{"compound": "La3Al2O7", "space_group": "I4/mmm", "method": "DFT (r2SCAN)", "electrons per atom (filled shells, O 2p)": 5.0, "band centre from the Fermi level (filled shells, O 2p) [eV]": -6.40}